Calculated properties

## InGa2AlO6 (R-3)
GGA-PBEsol results
electron band mass: 0.26 m_e

## VMo2S4 (vanadium molybdenum sulfide) (C2/m)
r²SCAN results
remark: not the ground state
net magnetic moment μ: 0.39 μB/atom

## kesterite Ag2ZnSiS4
PET-MAD-S 1.6 (machine-learned potential) results
V/N: 20.8 Å3/atom

## CuAlO2 (copper aluminum oxide) (I-42d)
HSE results
remark: doubtful
calculated lowest direct band-gap energy E_dir: 1.632 eV

## Sr2EuAl intermetallic (P4mm)
HSE results
D(E) averaged from about 0.2 eV below to about 0.2 eV above EF: 0.566 states/eV per atom
spin polarization P close to the Fermi level: -2.05 %
Voigt–Reuss–Hill shear modulus: 13.01 GPa
Young's modulus (Voigt–Reuss–Hill average): 31.28 GPa
stiffness matrix element C11: 37.65 GPa
stiffness matrix element C12: 5.49 GPa

## Ca2Ir (Fm-3m)
r²SCAN results
K0: 51 GPa

## cubic GaSb
r2SCAN+rVV10 results
V/N: 28.4 Å3/atom

## VNbMo4 intermetallic (P-3m1)
GGA-PBEsol results
Voigt–Reuss–Hill shear modulus: 102.5 GPa
Young's modulus (Voigt–Reuss–Hill average): 270.7 GPa
stiffness matrix element C11: 387.6 GPa
stiffness matrix element C12: 171.8 GPa
stiffness matrix element C13: 197.3 GPa
stiffness matrix element C33: 348.0 GPa

## In3B2As5 (Imm2)
GW (G0W0@HSE06) results
calculated Eg: 0.71 eV

## ZnPt2In intermetallic (Pmm2), +0.5% isotropic strain within the (010) plane
MACE-MPA-0 (machine-learned potential) results
strain energy: 0.456 meV atom⁻¹
half-trace of the in-plane stress tensor (compression negative): 0.870 GPa

## RuAg4 intermetallic (R-3m)
r²SCAN results
V/N: 16.5 Å3/atom

## InAlP2 (indium aluminum phosphide) (P3m1), P = 4 GPa
r²SCAN results
lowest zone-center optical phonon frequency (negative if imaginary): 74.70 cm^-1
direction-averaged lattice contribution to the thermal conductivity at room temperature: 44.03 W/mK
κL (⊥ c, 300 K): 49.95 W/mK
c-axis lattice thermal conductivity at room temperature: 32.20 W/mK
orientation-averaged phonon thermal conductivity at room temperature for isotopically pure material: 44.20 W/mK

## Hg3SSe2 (P3m1), -1.6% uniaxial strain along [11-20]
r²SCAN results
strain energy: 0.783 meV atom⁻¹
axial stress under uniaxial loading (tensile positive): -0.583 GPa

## LaCoNiP2 (lanthanum cobalt nickel phosphide) (I-4m2)
PBEsol+SOC results
D(E) averaged from about 0.2 eV below to about 0.2 eV above EF: 0.876 states/eV per atom
maximum site-projected spin moment: 0.657 μB
highest atom-resolved orbital moment mL in absolute value: 0.051 μB

## Sr2PdPtH8 (strontium palladium platinum hydride) (C2/m)
GGA-PBEsol results
highest phonon frequency at q = 0 for the cell used in the calculation: 2088 cm^-1

## TaPt5 intermetallic (C2/m), +3% equibiaxial strain in (001), other strain components zero
GGA-PBEsol results
D(E) averaged from about 0.2 eV below to about 0.2 eV above EF: 0.725 states/eV per atom
strain energy: 49.30 meV atom⁻¹
half-trace of the in-plane stress tensor (compression negative): 15.81 GPa